CuK<sub>2</sub>F<sub>2</sub>Br<sub>2</sub> (No. 12) by HISS (remark: doubtful) -> effective mass of electrons 2.77 m₀
SnCaSr<sub>2</sub>Te<sub>2</sub>Se<sub>2</sub> (No. 10) by r²SCAN (remark: doubtful) -> effective mass of electrons 0.31 m₀
SnLi<sub>2</sub>F<sub>6</sub> (No. 162) by HSE06+BSE -> exciton binding energy (lowest direct state) 2.427 eV, optical gap (lowest bright exciton) 5.745 eV, refractive index at 589 nm including excitonic effects 1.534
RuNb<sub>2</sub> (No. 140) by r²SCAN -> ρ<sub>calc</sub> 9.217 g/cc, ⟨d<sub>NN</sub>⟩ 2.688 Å, lattice parameter along the a axis 6.182 Å, unit cell dimension c 5.409 Å, average distance from the Ru site to its 10 nearest neighbors 2.692 Å
Nb6As5P (P-62m) by WC -> mean atomic volume 17.0 Å³ per atom
Cd<sub>4</sub>S<sub>2</sub>SeTe (No. 160), +0.75% axial strain in the [1-100] direction by mBJ -> calculated E<sub>g</sub>^dir 1.147 eV
WMo2 (P4/mmm) by GGA-PBEsol -> phonon-limited basal-plane resistivity at 300 K 5.966 μΩ·cm, phonon-induced electrical resistivity in the c direction at 300 K 6.325 μΩ·cm, EPC constant λ 0.377, 300 K electron mean free path 12.77 nm
TiLa<sub>2</sub>PbO<sub>6</sub> (No. 14) by SevenNet-l3i5 (machine-learned potential) -> min. optical phonon freq. at Γ (imag. as negative) -70.90 cm^-1
CdZn<sub>3</sub>Be<sub>2</sub>Te<sub>6</sub> (No. 1) by GGA-PBEsol -> effective mass of electrons 0.14 m₀
Bi<sub>2</sub>SrBaS<sub>5</sub> (No. 8) by GGA-PBEsol -> polycrystalline longitudinal sound velocity 3.881 km/s, polycrystalline shear wave velocity 1.916 km/s, Θ<sub>D</sub> (elastic) 209.4 K
ZnAuCsSe<sub>2</sub> (No. 67), [001], [100] shear strain component = +3.38% by GGA-PBEsol -> low-frequency dielectric constant 11.0
LaAgOSe (P4/nmm), +2% uniaxial strain along [001] by PBEsol+D3 -> min. optical phonon freq. at Γ (imag. as negative) 57.57 cm^-1
Ga<sub>2</sub>ScMg (No. 123) by HISS -> mean atomic volume 17.9 Å³ per atom
ZnCd<sub>2</sub>O<sub>3</sub> (No. 9), P = 5 GPa by r2SCAN50 -> calculated bandgap energy 4.41 eV
Ir<sub>6</sub>TiHfSc<sub>4</sub> (No. 12), biaxially strained by +0.5% in the (100) plane by r2SCAN+SOC -> DOS within ~0.4 eV of E<sub>F</sub> 0.436 states/eV per atom
KIF<sub>2</sub> (No. 194), biaxially strained by -1.5% in the (10-10) plane by PET-MAD-S 1.6 (machine-learned potential) -> mean atomic volume 25.6 Å³ per atom
Al<sub>3</sub>CuNi<sub>2</sub> (No. 65) by GAM (remark: without LO-TO splitting) -> highest Γ-point phonon frequency 348 cm^-1
CO<sub>2</sub> (No. 136), P = 6 GPa by r2SCANh -> calculated E<sub>g</sub>^dir 8.930 eV
RbKS (P42/mmc) by PET-OMAD-S+D3(BJ) (machine-learned potential) -> single-crystal elastic constant C44 7.21 GPa, Poisson's ratio from the Hill-averaged bulk and shear moduli 0.324, polycrystalline longitudinal sound velocity 3.531 km/s, polycrystalline shear wave velocity 1.804 km/s, Θ<sub>D</sub> (elastic) 186.8 K
InZn<sub>2</sub>LaMg (No. 119) by GGA-PBEsol -> E<sub>form</sub> -0.36 eV/atom
hcp Fe (P63/mmc), +1.5% biaxial strain in the (11-20) plane by r²SCAN -> min. optical phonon freq. at Γ (imag. as negative) 234.7 cm^-1
RuNb<sub>5</sub> (No. 65) by r²SCAN -> mean atomic volume 17.1 Å³ per atom
Ir<sub>3</sub>CaB (No. 221) by SevenNet-l3i5 (machine-learned potential) -> Hill shear modulus 45.87 GPa, modulus of elasticity (Hill average) 126.8 GPa, Poisson's ratio from the Hill-averaged bulk and shear moduli 0.382, polycrystalline longitudinal sound velocity 4.181 km/s, polycrystalline shear wave velocity 1.829 km/s, Θ<sub>D</sub> (elastic) 248.2 K
Bi<sub>2</sub>Ba<sub>2</sub>S<sub>5</sub> (No. 12) by AM05 -> E<sub>form</sub> -1.17 eV/atom